Simulation summary

When WCl5 adsorbed on a full inhibitor layer of acetylacetone (enol) (bound by Hacac → C5H7O2* + ½ H2; 3.4 per nm²) on bare TiN(100) slab (slab cell with a surface area of 1.78 nm²) is calculated with r²SCAN+rVV10 (remark: not checked against measurements; the adsorbed precursor is ionized, so this holds only at about one per cell), the molecular adsorption energy (negative if bound) is -1.79 eV.
When F on O's site next to a vacancy of Al in α-Al2O3 (space group R-3c) (charge -1, spin 1/2, about C1 symmetry, nucleus: O with 3 Al at 1.87 to 1.94 Å, with the most spin) is calculated with PBEsol on HSE06 geometries, the isotropic ¹⁷O hyperfine coupling a is -26.9 MHz, the axial ¹⁷O hyperfine coupling b (A∥ = a + 2b) is -86.1 MHz, the quadrupole coupling eQVzz/h of ¹⁷O is -8.02 MHz and the net spin on the atom (in its Voronoi cell) is 0.560 electrons.
When interstitial C in monoclinic hafnium(IV) oxide (net spin moment: 1 μB for charge -3, 0 μB for charge -4, metastable defect configuration for charge -3) is calculated with HISS (remark: one charge is never the lowest (negative U); the same atoms are lower as another defect; an unsure charge correction; such values missed their lab check), the relaxation energy (charge -3, from the geometry of charge -4) is 1.30 eV, the Huang Rhys factor (charge -3, from the geometry of charge -4) is 47, the effective phonon energy (charge -3, along the -3/-4 configuration coordinate) is 24 meV, the relaxation energy (charge -4, from the geometry of charge -3) is 1.42 eV, the Huang Rhys factor (charge -4, from the geometry of charge -3) is 48 and the effective phonon energy (charge -4, along the -3/-4 configuration coordinate) is 25 meV.
When the reaction Ru(PhEt)(chd)(g) → Ru(s) + cyclo[C(CHCH2)CHCHCHCHCH](g) + C6H6(g) + 2 H2(g) (PhEt: ethylbenzene, chd: 1,3-cyclohexadiene) is calculated with CCSD(T) with measured sublimation enthalpies, the reaction enthalpy at 298 K is 0.52 eV.
When an In atom (neighbours O at 2.08, 2.15, 2.17, 2.22, 2.31 and 2.32 Å; nearest metal Zn at 3.23 Å; 2.85 Å from the defect) at interstitial H (charge +1; as a hydroxyl; nearest metals Zn at 2.6 Å, In at 2.7 Å, In at 2.8 Å, Ga at 3.2 Å and Ga at 3.2 Å) in low-density a-InGaZnO4 (ρ = 5.53 g/cm³) is calculated with r²SCAN (remark: not checked against measurements; a learned potential made the glass; includes a lasting rearrangement of the glass; without the cell's charged background, about 0.2 eV higher per unit of positive charge; with the core hole its sign may differ), the initial-state In 1s binding-energy shift (relative to its element's mean in the defect-free film) is 0.08 eV and the initial-state In 1s binding-energy shift (relative to the same atom without the defect) is 0.47 eV.
We ran LAK on La3TiBi5 (space group P63/mcm) (structure optimized with r2SCAN) (remark: without dispersion, so weakly bound layers or chains may lie too far apart) and found that its product ρλ of resistivity and mean free path (constant mean free path, along a) is 63.1 ×10⁻¹⁶ Ω m², its product ρλ of resistivity and mean free path (constant mean free path, along c) is 19.5 ×10⁻¹⁶ Ω m² and its product ρλ of resistivity and mean free path (constant mean free path, from the conductivity's mean over directions) is 36.2 ×10⁻¹⁶ Ω m².
When a complex of a Ca-for-Ga substitution and a Li-for-Ga substitution in wurtzite gallium mononitride (defect charge -2, Cs point symmetry) is calculated with PBEsol at r²SCAN's lattice (remark: the defect has a further local mode, which wasn't calculated; further local modes may be missing), the mean distance from Li to 4 N neighbours (for the defect's Li) is 2.007 Å.
When the band of the bend of OH bonded to Si (3 modes per cell) at the reacting site after the step O-H* + HfCl4 → O-HfCl3* + HCl on amorphous SiO2 surface with 4.1 OH groups per nm² (A_cell = 1.5 nm²) is calculated with GGA-PBEsol (remark: not checked against measurements; one small patch, and a learned potential made the glass; the product may have lower forms; rough, from few k-points), the infrared intensity (per cell, summed over both in-plane directions) is 710 km/mol.
When chlorine substituted for silicon at the (110) twin boundary in MnP-structured NiSi (1.47 at/nm² of solute) is calculated with r²SCAN (remark: not checked against measurements), the segregation energy from the same sort of site in bulk NiSi (negative if bound) (most stable site) is -0.49 eV.
We ran RPBE ΔSCF on r²SCAN+rVV10 geometries on a C atom (bonded to 3 C and Pt) of intact adsorbed Pt(MeCp)Me3 on clean Ir(111) (adsorbate coverage of 0.98 per nm²) (remark: its lab check passed, but had no case like this) and found that its core-level C 1s binding energy (from the Fermi level, calibrated to one measured line) is 284.51 eV.
When I atom elimination from AsO2I upon gas-phase electron capture to leave the AsO2⁻ anion is calculated with PBE0-D3(BJ)//ωB97X-D3(BJ) (remark: not checked against measurements), the thermochemical threshold energy at 0 K is -1.79 eV.
We ran ωB97X-D3(BJ) on gaseous CoF2⁻ (triplet, anion of: cobalt difluoride) and found that its harmonic wavenumber (mode 1 of 4 in ascending order) is 158 cm-1, its harmonic wavenumber (mode 2 of 4 in ascending order) is 162 cm-1, its harmonic wavenumber (mode 3 of 4 in ascending order) is 477 cm-1 and its harmonic wavenumber (mode 4 of 4 in ascending order) is 607 cm-1.
We ran HSE on a Ru-for-La substitution in A-lanthanum sesquioxide (remark: less sure for a partly filled d or f shell; r2SCAN misplaces the host's 4f levels; the host's gap may be too narrow) and found that its transition level above valence band (-1/-2) is 3.80 eV, its transition level below conduction band (-1/-2) is 1.47 eV, its transition level above valence band (-2/-3) is 4.24 eV and its transition level below conduction band (-2/-3) is 1.04 eV.
We ran HSE06 (relaxed in HSE06) + transition-state theory with r²SCAN prefactors on O-vacancy defect in a-In-Ga-Zn-O of metal composition In:Ga:Zn = 4:1:1 (atomic) (174-atom supercell, sample 1) (remark: a learned potential made the glass; not checked against measurements) and found that its activation energy of the defect's diffusivity (charge +2, 100 to 400 °C) is 1.25 eV and its log10 of the diffusivity's Arrhenius prefactor in cm²/s (charge +2, 100 to 400 °C) is -1.6.
We ran LAK on r²SCAN geometries on an O atom (bonded to 3 In and 1 Zn; 2.74 Å from the defect) at an O vacancy holding one H (charge -1; as H on metal; the missing O was bonded to 1 In and 3 Zn; nearest metals Zn at 1.6 Å, Zn at 1.8 Å, In at 2.0 Å, Zn at 2.1 Å and Zn at 3.5 Å) in amorphous 1:1:4 indium-gallium-zinc oxide (remark: such values missed their lab check; a learned potential made the glass; it may ionize in a larger cell; metals trap two of the electrons, and in HSE06 such forms are almost never as stable as charge +1) and found that its quadrupole coupling C_Q of ¹⁷O is 1.90 MHz.
We ran ωB97M-V//ωB97X-D3(BJ) on the gas-phase dissociative ionization e⁻ + PtHMe3 → PtMe3⁺ + H + 2 e⁻ (remark: not checked against measurements) and found that its thermochemical threshold energy at 0 K is 8.90 eV.